DFT results

DFT-r2SCAN predicts that cubic platinum dialuminide (PtAl₂) in Fm3̄m, #225 (C1 fluorite lattice, fully relaxed shear along [110] on the (001) plane) (remark: past the first instability in r2SCAN) has a volume change (at 10.5% shear strain) of -0.2 %, a volume change (at 14% shear strain) of -0.3 %, a volume change (at 17.5% shear strain) of -0.6 %, a volume change (at 21% shear strain) of -1.0 %, a volume change (at 24.5% shear strain) of -1.5 % and a volume change (at 28% shear strain) of -2.0 %.